DFT results

| compound | system | theory | barrier through the crystal [RT] | log10 of the Henry constant in mmol/(g bar) |
|---|---|---|---|---|
| SiO2 with the STF topology at 308 K and 2 bar | pure-component CF4 | VASP (PBE-D3) | 2.00 | 0.600 |